{"compound": "tetragonal GeNa2Se4Zn", "space_group": "I-4", "method": "r²SCAN+rVV10", "zinc 3d occupation number per atom": 10, "occupied Zn 3d band centre relative to the VBM [eV]": -6.22, "germanium 4s occupation number per atom": 1.3, "occupied Ge 4s band centre relative to the VBM [eV]": -9.48, "germanium 4p occupation number per atom": 2.2, "selenium 4p occupation number per atom": 4.9}
{"compound": "tetragonal Ca2Ni7P3Sc", "space_group": "I-4m2", "method": "r2SCAN", "scandium 3d occupation number per atom": 2.0, "Sc 3d-band center vs. EF (occupied states) [eV]": -2.54, "nickel 3d occupation number per atom": 8.9, "Ni 3d-band center vs. EF (occupied states) [eV]": -2.00, "phosphorus 3p occupation number per atom": 4.2, "P 3p-band center vs. EF (occupied states) [eV]": -4.25}
{"compound": "monoclinic Ba3Cs2Cu2S10Sb2", "space_group": "C2/m", "method": "r²SCAN+rVV10", "antimony 5s occupation number per atom": 1.7, "occupied Sb 5s band centre relative to the VBM [eV]": -9.18, "antimony 5p occupation number per atom": 2.7, "sulfur 3p occupation number per atom": 4.9, "occupied S 3p band centre relative to the VBM [eV]": -2.92}
{"compound": "hexagonal BaPd4Sn2Sr", "space_group": "P-6m2", "method": "r2SCAN", "tin 5p occupation number per atom": 3.1, "Sn 5p-band center vs. EF (occupied states) [eV]": -2.73}
{"compound": "tetragonal CrPt2V", "space_group": "P4/mmm", "method": "r2SCAN", "vanadium 3d occupation number per atom": 3.8, "V 3d-band center vs. EF (occupied states) [eV]": -1.92, "chromium 3d occupation number per atom": 5.0, "Cr 3d-band center vs. EF (occupied states) [eV]": -1.98, "platinum 5d occupation number per atom": 8.9, "Pt 5d-band center vs. EF (occupied states) [eV]": -4.13}
{"compound": "YPt7Bi2P2", "space_group": "I4/mmm", "method": "r2SCAN", "bismuth 6p occupation number per atom": 3.0, "Bi 6p-band center vs. EF (occupied states) [eV]": -3.35, "phosphorus 3p occupation number per atom": 3.4, "P 3p-band center vs. EF (occupied states) [eV]": -5.15}
{"compound": "tetragonal ordered Ta0.8Nb0.2Mn", "space_group": "P4/mmm", "method": "r2SCAN", "tantalum 5d occupation number per atom": 4.0, "Ta 5d-band center vs. EF (occupied states) [eV]": -2.83, "niobium 4d occupation number per atom": 4.3, "Nb 4d-band center vs. EF (occupied states) [eV]": -2.77, "manganese 3d occupation number per atom": 6.0, "Mn 3d-band center vs. EF (occupied states) [eV]": -1.91}
{"compound": "La5MgTe8", "space_group": "I-4", "method": "r²SCAN+rVV10", "lanthanum 5d occupation number per atom": 2.0, "lanthanum 4f occupation number per atom": 0.2, "La 4f-band center vs. EF (occupied states) [eV]": -2.72, "tellurium 5s occupation number per atom": 1.7, "Te 5s-band center vs. EF (occupied states) [eV]": -12.09, "tellurium 5p occupation number per atom": 4.5}